Calculated properties

When the reaction of W(CH3)5F with HF to form W(CH3)4F2 and CH4 in the gas phase is calculated with transition-state theory with Eckart tunneling on r2SCAN-D4//ωB97X-D3(BJ) (remark: the same calculation in ωB97M-V missed its lab check on rates), the log10 rate constant (cm3 molecule-1 s-1, 100 °C, high-P limit) is -14.5, the log10 rate constant (cm3 molecule-1 s-1, 200 °C, high-P limit) is -14.5, the log10 rate constant (cm3 molecule-1 s-1, 300 °C, high-P limit) is -14.4 and the log10 rate constant (cm3 molecule-1 s-1, 400 °C, high-P limit) is -14.3.
We ran transition-state theory with Eckart tunneling on PBE0-D3(BJ)//ωB97X-D3(BJ) on the gas-phase ligand exchange Hf(N(CH3)2)3Cp + SiH2Cl2 → Hf(N(CH3)2)2CpCl + SiH2ClN(CH3)2 (remark: not checked against measurements; overstated, as the saddle lies below the reactants) and found that its log10 rate constant (cm3 molecule-1 s-1, 100 °C, high-P limit) is -18.5, its log10 rate constant (cm3 molecule-1 s-1, 200 °C, high-P limit) is -18.3, its log10 rate constant (cm3 molecule-1 s-1, 300 °C, high-P limit) is -18.1 and its log10 rate constant (cm3 molecule-1 s-1, 400 °C, high-P limit) is -18.0.
When the vapor-phase conversion of MoO2F2 and SiH(CH3)3 into MoH(O)2F and SiF(CH3)3 by exchange of ligands is calculated with transition-state theory with Eckart tunneling on CCSD(T)//ωB97X-D3(BJ) (remark: not checked against measurements; its basis overbinds saddles with such heavy atoms, so the barrier is probably too low), the log10 rate constant (cm3 molecule-1 s-1, 100 °C, high-P limit) is -20.4, the log10 rate constant (cm3 molecule-1 s-1, 200 °C, high-P limit) is -19.2, the log10 rate constant (cm3 molecule-1 s-1, 300 °C, high-P limit) is -18.4 and the log10 rate constant (cm3 molecule-1 s-1, 400 °C, high-P limit) is -17.9.
We ran transition-state theory with Eckart tunneling on r2SCAN-D4//ωB97X-D3(BJ) on the gas-phase ligand exchange TiBr4 + TiCl4 → TiBr3Cl + TiBrCl3 (remark: not checked against measurements) and found that its log10 rate constant (cm3 molecule-1 s-1, 100 °C, high-P limit) is -17.8, its log10 rate constant (cm3 molecule-1 s-1, 200 °C, high-P limit) is -17.2, its log10 rate constant (cm3 molecule-1 s-1, 300 °C, high-P limit) is -16.8 and its log10 rate constant (cm3 molecule-1 s-1, 400 °C, high-P limit) is -16.5.
We ran transition-state theory with Eckart tunneling on r2SCAN-D4//ωB97X-D3(BJ) on the gas-phase reaction Ta((CH3)3CN)(N(CH3)2)3 + Si2H6 → Ta(SiH3NC(CH3)3)(N(CH3)2)3(SiH3) (remark: not checked against measurements; a lower saddle may exist; may be far slower at low pressure) and found that its log10 rate constant (cm3 molecule-1 s-1, 100 °C, high-P limit) is -33.2, its log10 rate constant (cm3 molecule-1 s-1, 200 °C, high-P limit) is -29.5, its log10 rate constant (cm3 molecule-1 s-1, 300 °C, high-P limit) is -27.1 and its log10 rate constant (cm3 molecule-1 s-1, 400 °C, high-P limit) is -25.3.
When the reaction of SiHI2NH2 with NH3 to form SiI2(NH2)2 and H2 in the gas phase is calculated with transition-state theory with Eckart tunneling on CCSD(T)//ωB97X-D3(BJ) (remark: the same calculation in ωB97M-V missed its lab check on rates; its basis overbinds saddles with such heavy atoms, so the barrier is probably too low), the log10 rate constant (cm3 molecule-1 s-1, 100 °C, high-P limit) is -32.5, the log10 rate constant (cm3 molecule-1 s-1, 200 °C, high-P limit) is -28.8, the log10 rate constant (cm3 molecule-1 s-1, 300 °C, high-P limit) is -26.3 and the log10 rate constant (cm3 molecule-1 s-1, 400 °C, high-P limit) is -24.5.
We ran transition-state theory with Eckart tunneling on PW6B95-D3(BJ)//ωB97X-D3(BJ) (ωB97X-V for some structures) on the formation of W(CH2)(CH3)5 and OH from W(CH3)6 and a free O atom via gas-phase abstraction (remark: not checked against measurements) and found that its log10 rate constant (cm3 molecule-1 s-1, 100 °C, high-P limit) is -10.5, its log10 rate constant (cm3 molecule-1 s-1, 200 °C, high-P limit) is -10.7, its log10 rate constant (cm3 molecule-1 s-1, 300 °C, high-P limit) is -10.9 and its log10 rate constant (cm3 molecule-1 s-1, 400 °C, high-P limit) is -10.9.
When the vapor-phase protolysis SiCl2(CH3)(N(CH3)2) + HCl -> SiCl3N(CH3)2 + CH4 is calculated with transition-state theory with Eckart tunneling on r2SCAN-D4//ωB97X-D3(BJ) (remark: the same calculation in ωB97M-V missed its lab check on rates), the log10 rate constant (cm3 molecule-1 s-1, 100 °C, high-P limit) is -38.6, the log10 rate constant (cm3 molecule-1 s-1, 200 °C, high-P limit) is -33.4, the log10 rate constant (cm3 molecule-1 s-1, 300 °C, high-P limit) is -30.0 and the log10 rate constant (cm3 molecule-1 s-1, 400 °C, high-P limit) is -27.5.
We ran transition-state theory with Eckart tunneling on ωB97M-V//ωB97X-D3(BJ) on the gas-phase abstraction Rh(EtCp)(CO)2 + H → Rh(cyclo[C(CHCH3)CHCHCHCH])(CO)2 + H2 (remark: not checked against measurements) and found that its log10 rate constant (cm3 molecule-1 s-1, 100 °C, high-P limit) is -14.1, its log10 rate constant (cm3 molecule-1 s-1, 200 °C, high-P limit) is -13.5, its log10 rate constant (cm3 molecule-1 s-1, 300 °C, high-P limit) is -13.0 and its log10 rate constant (cm3 molecule-1 s-1, 400 °C, high-P limit) is -12.6.
When the reaction of HfCl2F2 with HF to form HfClF3 and HCl in the gas phase is calculated with transition-state theory with Eckart tunneling on PBE0-D3(BJ)//ωB97X-D3(BJ) (remark: the same calculation in ωB97M-V missed its lab check on rates; overstated, as the saddle lies below the reactants), the log10 rate constant (cm3 molecule-1 s-1, 100 °C, high-P limit) is -11.9, the log10 rate constant (cm3 molecule-1 s-1, 200 °C, high-P limit) is -12.1, the log10 rate constant (cm3 molecule-1 s-1, 300 °C, high-P limit) is -12.2 and the log10 rate constant (cm3 molecule-1 s-1, 400 °C, high-P limit) is -12.3.
When the gas-phase protolysis ScCp2Cl + HCOOH → Sc(HCOO)Cp2 + HCl is calculated with transition-state theory with Eckart tunneling on r2SCAN-D4//ωB97X-D3(BJ) (remark: the same calculation in ωB97M-V missed its lab check on rates; overstated, as the saddle lies below the reactants), the log10 rate constant (cm3 molecule-1 s-1, 100 °C, high-P limit) is -11.2, the log10 rate constant (cm3 molecule-1 s-1, 200 °C, high-P limit) is -12.1, the log10 rate constant (cm3 molecule-1 s-1, 300 °C, high-P limit) is -12.6 and the log10 rate constant (cm3 molecule-1 s-1, 400 °C, high-P limit) is -13.0.
We ran transition-state theory with Eckart tunneling on r2SCAN-D4//ωB97X-D3(BJ) on the vapor-phase protolysis MoO2F2 + (CH3)2NNH2 -> MoO2(CH3N(CH3)NH)F + HF (remark: the same calculation in ωB97M-V missed its lab check on rates) and found that its log10 rate constant (cm3 molecule-1 s-1, 100 °C, high-P limit) is -14.8, its log10 rate constant (cm3 molecule-1 s-1, 200 °C, high-P limit) is -14.9, its log10 rate constant (cm3 molecule-1 s-1, 300 °C, high-P limit) is -15.0 and its log10 rate constant (cm3 molecule-1 s-1, 400 °C, high-P limit) is -15.0.
We ran transition-state theory with Eckart tunneling on PW6B95-D3(BJ)//ωB97X-D3(BJ) on the gas-phase ligand exchange MoHCp(CO)3 + AlCl3 → MoCpCl(CO)3 + AlHCl2 (remark: not checked against measurements) and found that its log10 rate constant (cm3 molecule-1 s-1, 100 °C, high-P limit) is -24.1, its log10 rate constant (cm3 molecule-1 s-1, 200 °C, high-P limit) is -21.8, its log10 rate constant (cm3 molecule-1 s-1, 300 °C, high-P limit) is -20.6 and its log10 rate constant (cm3 molecule-1 s-1, 400 °C, high-P limit) is -19.7.
When the gas-phase reaction of RhH(PF3)3 with SiH2Cl2 giving the oxidative-addition product RhH(SiH2Cl)Cl(PF3)3 is calculated with transition-state theory with Eckart tunneling on ωB97M-V//ωB97X-D3(BJ) (remark: this method missed its lab check on rates; may be far slower at low pressure), the log10 rate constant (cm3 molecule-1 s-1, 100 °C, high-P limit) is -20.3, the log10 rate constant (cm3 molecule-1 s-1, 200 °C, high-P limit) is -19.5, the log10 rate constant (cm3 molecule-1 s-1, 300 °C, high-P limit) is -18.9 and the log10 rate constant (cm3 molecule-1 s-1, 400 °C, high-P limit) is -18.5.
When the vapor-phase conversion of SiH2I2 and SiCl(CH3)3 into SiHClI2 and SiH(CH3)3 by exchange of ligands is calculated with transition-state theory with Eckart tunneling on CCSD(T)//ωB97X-D3(BJ) (remark: not checked against measurements; its basis overbinds saddles with such heavy atoms, so the barrier is probably too low), the log10 rate constant (cm3 molecule-1 s-1, 100 °C, high-P limit) is -40.8, the log10 rate constant (cm3 molecule-1 s-1, 200 °C, high-P limit) is -35.4, the log10 rate constant (cm3 molecule-1 s-1, 300 °C, high-P limit) is -31.9 and the log10 rate constant (cm3 molecule-1 s-1, 400 °C, high-P limit) is -29.4.
When the gas-phase abstraction by CH3 from the nickel aminoalkoxide Ni(dmap)2, yielding Ni(CH3N(CH3)CHCH(CH3)O)(dmap) and CH4 (dmap: 1-dimethylamino-2-propoxide) is calculated with transition-state theory with Eckart tunneling on PW6B95-D3(BJ)//ωB97X-D3(BJ) (remark: not checked against measurements), the log10 rate constant (cm3 molecule-1 s-1, 100 °C, high-P limit) is -17.1, the log10 rate constant (cm3 molecule-1 s-1, 200 °C, high-P limit) is -16.4, the log10 rate constant (cm3 molecule-1 s-1, 300 °C, high-P limit) is -15.8 and the log10 rate constant (cm3 molecule-1 s-1, 400 °C, high-P limit) is -15.3.
When the reaction of SiH2Cl2 with PH3 to form PH2SiH2Cl and HCl in the gas phase is calculated with transition-state theory with Eckart tunneling on CCSD(T)//ωB97X-D3(BJ) (remark: the same calculation in ωB97M-V missed its lab check on rates), the log10 rate constant (cm3 molecule-1 s-1, 100 °C, high-P limit) is -35.4, the log10 rate constant (cm3 molecule-1 s-1, 200 °C, high-P limit) is -30.6, the log10 rate constant (cm3 molecule-1 s-1, 300 °C, high-P limit) is -27.5 and the log10 rate constant (cm3 molecule-1 s-1, 400 °C, high-P limit) is -25.2.
When the reaction of B(CH3)(NH2)2 with NH3 to form B(NH2)3 and CH4 in the gas phase is calculated with transition-state theory with Eckart tunneling on CCSD(T)//ωB97X-D3(BJ) (remark: the same calculation in ωB97M-V missed its lab check on rates), the log10 rate constant (cm3 molecule-1 s-1, 100 °C, high-P limit) is -42.0, the log10 rate constant (cm3 molecule-1 s-1, 200 °C, high-P limit) is -36.1, the log10 rate constant (cm3 molecule-1 s-1, 300 °C, high-P limit) is -32.1 and the log10 rate constant (cm3 molecule-1 s-1, 400 °C, high-P limit) is -29.2.
We ran transition-state theory with Eckart tunneling on PBE0-D3(BJ)//ωB97X-D3(BJ) on the reaction of Ga(CH3)2F with HF to form Ga(CH3)F2 and CH4 in the gas phase (remark: the same calculation in ωB97M-V missed its lab check on rates) and found that its log10 rate constant (cm3 molecule-1 s-1, 100 °C, high-P limit) is -16.4, its log10 rate constant (cm3 molecule-1 s-1, 200 °C, high-P limit) is -15.7, its log10 rate constant (cm3 molecule-1 s-1, 300 °C, high-P limit) is -15.2 and its log10 rate constant (cm3 molecule-1 s-1, 400 °C, high-P limit) is -14.8.
We ran transition-state theory with Eckart tunneling on PBE0-D3(BJ)//ωB97X-D3(BJ) on gas-phase Si2H6 oxidative addition to the (acac)Cu fragment giving (acac)Cu(SiH3)2 (acac: acetylacetonate) (remark: the same calculation in ωB97M-V missed its lab check on rates; in ωB97M-V at 300 °C it's limited by collisions, so only an upper bound; overstated, as the saddle lies below the reactants; may be far slower at low pressure) and found that its log10 rate constant (cm3 molecule-1 s-1, 100 °C, high-P limit) is -9.5, its log10 rate constant (cm3 molecule-1 s-1, 200 °C, high-P limit) is -9.4, its log10 rate constant (cm3 molecule-1 s-1, 300 °C, high-P limit) is -9.4 and its log10 rate constant (cm3 molecule-1 s-1, 400 °C, high-P limit) is -9.4.
We ran transition-state theory with Eckart tunneling on PBE0-D3(BJ)//ωB97X-D3(BJ) on the vapor-phase conversion of AlH(CH3)2 and SnCl4 into AlH(CH3)Cl and Sn(CH3)Cl3 by exchange of ligands (remark: not checked against measurements; overstated, as the saddle lies below the reactants) and found that its log10 rate constant (cm3 molecule-1 s-1, 100 °C, high-P limit) is -14.6, its log10 rate constant (cm3 molecule-1 s-1, 200 °C, high-P limit) is -14.7, its log10 rate constant (cm3 molecule-1 s-1, 300 °C, high-P limit) is -14.7 and its log10 rate constant (cm3 molecule-1 s-1, 400 °C, high-P limit) is -14.6.
We ran transition-state theory with Eckart tunneling on ωB97M-V//ωB97X-D3(BJ) on the gas-phase abstraction Cu(hfac)(vtms) + OH → Cu(Si(CH2)(CH3)2(CHCH2))(hfac) + H2O (hfac: hexafluoroacetylacetonate, vtms: vinyltrimethylsilane, SiC5H12) (remark: not checked against measurements; overstated, as the saddle lies below the reactants) and found that its log10 rate constant (cm3 molecule-1 s-1, 100 °C, high-P limit) is -10.2, its log10 rate constant (cm3 molecule-1 s-1, 200 °C, high-P limit) is -10.9, its log10 rate constant (cm3 molecule-1 s-1, 300 °C, high-P limit) is -11.4 and its log10 rate constant (cm3 molecule-1 s-1, 400 °C, high-P limit) is -11.7.
When the gas-phase protolysis InCp + CH3SH → In(CH3S) + CpH is calculated with transition-state theory with Eckart tunneling on PBE0-D3(BJ)//ωB97X-D3(BJ) (remark: the same calculation in ωB97M-V missed its lab check on rates), the log10 rate constant (cm3 molecule-1 s-1, 100 °C, high-P limit) is -19.2, the log10 rate constant (cm3 molecule-1 s-1, 200 °C, high-P limit) is -18.0, the log10 rate constant (cm3 molecule-1 s-1, 300 °C, high-P limit) is -17.2 and the log10 rate constant (cm3 molecule-1 s-1, 400 °C, high-P limit) is -16.6.
We ran transition-state theory with Eckart tunneling on PW6B95-D3(BJ)//ωB97X-D3(BJ) on the reaction of RuOF4 with SiH2Cl2 to form RuO(SiHCl2)F3 and HF in the gas phase (remark: not checked against measurements) and found that its log10 rate constant (cm3 molecule-1 s-1, 100 °C, high-P limit) is -31.9, its log10 rate constant (cm3 molecule-1 s-1, 200 °C, high-P limit) is -28.3, its log10 rate constant (cm3 molecule-1 s-1, 300 °C, high-P limit) is -25.9 and its log10 rate constant (cm3 molecule-1 s-1, 400 °C, high-P limit) is -24.2.
We ran transition-state theory with Eckart tunneling on PBE0-D3(BJ)//ωB97X-D3(BJ) on the vapor-phase conversion of SiBr4 and GeH4 into SiHBr3 and GeH3Br by exchange of ligands (remark: not checked against measurements) and found that its log10 rate constant (cm3 molecule-1 s-1, 100 °C, high-P limit) is -37.5, its log10 rate constant (cm3 molecule-1 s-1, 200 °C, high-P limit) is -32.4, its log10 rate constant (cm3 molecule-1 s-1, 300 °C, high-P limit) is -29.0 and its log10 rate constant (cm3 molecule-1 s-1, 400 °C, high-P limit) is -26.5.
We ran transition-state theory with Eckart tunneling on PBE0-D3(BJ)//ωB97X-D3(BJ) on the gas-phase protonolysis MoOCl4 + CH3C(O)OH → MoO(CH3C(O)O)Cl3 + HCl (remark: the same calculation in ωB97M-V missed its lab check on rates; overstated, as the saddle lies below the reactants) and found that its log10 rate constant (cm3 molecule-1 s-1, 100 °C, high-P limit) is -13.7, its log10 rate constant (cm3 molecule-1 s-1, 200 °C, high-P limit) is -13.9, its log10 rate constant (cm3 molecule-1 s-1, 300 °C, high-P limit) is -14.0 and its log10 rate constant (cm3 molecule-1 s-1, 400 °C, high-P limit) is -14.0.
We ran transition-state theory with Eckart tunneling on PW6B95-D3(BJ)//ωB97X-D3(BJ) on the gas-phase ligand exchange AlH(CH3)2 + Si(CH3)3(N(CH3)2) → Al(N(CH3)2)(CH3)2 + SiH(CH3)3 (remark: not checked against measurements; overstated, as the saddle lies below the reactants) and found that its log10 rate constant (cm3 molecule-1 s-1, 100 °C, high-P limit) is -14.8, its log10 rate constant (cm3 molecule-1 s-1, 200 °C, high-P limit) is -15.2, its log10 rate constant (cm3 molecule-1 s-1, 300 °C, high-P limit) is -15.4 and its log10 rate constant (cm3 molecule-1 s-1, 400 °C, high-P limit) is -15.5.
We ran transition-state theory with Eckart tunneling on PBE0-D3(BJ)//ωB97X-D3(BJ) on the vapor-phase conversion of TaBr5 and SiH2I2 into TaBr4I and SiH2BrI by exchange of ligands (remark: not checked against measurements) and found that its log10 rate constant (cm3 molecule-1 s-1, 100 °C, high-P limit) is -23.7, its log10 rate constant (cm3 molecule-1 s-1, 200 °C, high-P limit) is -22.0, its log10 rate constant (cm3 molecule-1 s-1, 300 °C, high-P limit) is -20.9 and its log10 rate constant (cm3 molecule-1 s-1, 400 °C, high-P limit) is -20.2.
We ran transition-state theory with Eckart tunneling on PW6B95-D3(BJ)//ωB97X-D3(BJ) on the gas-phase protolysis Pt(CH3)2CpF + HF → Pt(CH3)CpF2 + CH4 (remark: the same calculation in ωB97M-V missed its lab check on rates; part of the path wasn't followed, so the barrier may be higher) and found that its log10 rate constant (cm3 molecule-1 s-1, 100 °C, high-P limit) is -34.9, its log10 rate constant (cm3 molecule-1 s-1, 200 °C, high-P limit) is -30.3, its log10 rate constant (cm3 molecule-1 s-1, 300 °C, high-P limit) is -27.2 and its log10 rate constant (cm3 molecule-1 s-1, 400 °C, high-P limit) is -25.0.
When the gas-phase abstraction MoH2(EtCp)2 + NH2 → MoH(EtCp)2 + NH3 is calculated with transition-state theory with Eckart tunneling on PW6B95-D3(BJ)//ωB97X-D3(BJ) (remark: not checked against measurements; overstated, as the saddle lies below the reactants), the log10 rate constant (cm3 molecule-1 s-1, 100 °C, high-P limit) is -11.5, the log10 rate constant (cm3 molecule-1 s-1, 200 °C, high-P limit) is -11.8, the log10 rate constant (cm3 molecule-1 s-1, 300 °C, high-P limit) is -12.0 and the log10 rate constant (cm3 molecule-1 s-1, 400 °C, high-P limit) is -12.1.
We ran transition-state theory with Eckart tunneling on PW6B95-D3(BJ)//ωB97X-D3(BJ) on the gas-phase protolysis Si(OCH3)2(OH)2 + H2O → Si(OCH3)(OH)3 + CH3OH (remark: the same calculation in ωB97M-V missed its lab check on rates) and found that its log10 rate constant (cm3 molecule-1 s-1, 100 °C, high-P limit) is -26.2, its log10 rate constant (cm3 molecule-1 s-1, 200 °C, high-P limit) is -23.8, its log10 rate constant (cm3 molecule-1 s-1, 300 °C, high-P limit) is -22.2 and its log10 rate constant (cm3 molecule-1 s-1, 400 °C, high-P limit) is -21.1.
When the gas-phase protolysis NiCl2 + HN(CH3)2 → Ni(N(CH3)2)Cl + HCl is calculated with transition-state theory with Eckart tunneling on ωB97M-V//ωB97X-D3(BJ) (remark: this method missed its lab check on rates; the pair may be trapped as a complex), the log10 rate constant (cm3 molecule-1 s-1, 100 °C, high-P limit) is -20.9, the log10 rate constant (cm3 molecule-1 s-1, 200 °C, high-P limit) is -19.3, the log10 rate constant (cm3 molecule-1 s-1, 300 °C, high-P limit) is -18.1 and the log10 rate constant (cm3 molecule-1 s-1, 400 °C, high-P limit) is -17.3.